Simulation summary

crystal, system, method, remark, optical dielectric constant along the a axis, relative permittivity at optical frequencies for E ∥ b, clamped-ion dielectric constant in the c direction
perovskite CaTiO3 with 1 Zn for Ti and 2 Ta for Ti in 8 formula units, "lowest arrangement found, stress-free, space group P1, pseudocubic axes a ≤ b ≤ c", PBEsol on r²SCAN+rVV10 geometries, this method missed its lab check, 5.63, 5.64, 5.50
perovskite SrHfO3 with 1 Bi for Sr and 1 K for Sr in 8 formula units, "lowest arrangement found, stress-free, space group Pm, pseudocubic axes a ≤ b ≤ c", PBEsol on r²SCAN+rVV10 geometries, this method missed its lab check, 4.65, 4.64, 4.63
Ba/Hf co-doped SrTiO₃ perovskite (4 Ba replacing Sr and 4 Hf replacing Ti per 8 f.u.), "single SQS, fully relaxed, space group Cc, pseudocubic a ≤ b ≤ c", LDA, the same calculation in PBEsol on the r2SCAN+rVV10 structure missed its lab check, 5.25, 5.23, 5.23
perovskite-structured PbTiO₃, "epitaxial (110) film, 0% in-plane biaxial strain, P1 symmetry, axes apc ≤ bpc", GGA-PBEsol, the same calculation in PBEsol on the r2SCAN+rVV10 structure missed its lab check, 7.53, 6.99, 7.27
Na/Nb co-doped CaTiO₃ perovskite (4 Na replacing Ca and 4 Nb replacing Ti per 8 f.u.), "stress-free P1 structure, one SQS configuration, axes of the pseudocubic cell with a ≤ b ≤ c", GGA-PBEsol, the same calculation in PBEsol on the r2SCAN+rVV10 structure missed its lab check, 5.99, 5.88, 5.76
"BaTiO₃ perovskite (1 Al replacing Ti, 1 H interstitial, 8-f.u. cell)", "stress-free P1 cell, most stable ordering found, pseudocubic frame with a ≤ b ≤ c", GGA-PBEsol, the same calculation in PBEsol on the r2SCAN+rVV10 structure missed its lab check, 5.93, 5.71, 5.59
(110)-oriented BaTiO₃/BaZrO₃ perovskite superlattice, "2 and 2 cation planes in turn, stress-free, space group Pma2, pseudocubic axes a ≤ b", GGA-PBEsol, the same calculation in PBEsol on the r2SCAN+rVV10 structure missed its lab check, 5.51, 5.51, 5.12
Ruddlesden–Popper (RP) compound Ba₅Sn₄O₁₃, "sp. gr. I4/mmm, zero external stress, indexed on the ideal Ruddlesden-Popper cell, b ≥ a", LDA, the same calculation in PBEsol on the r2SCAN+rVV10 structure missed its lab check, 4.60, 4.60, 4.65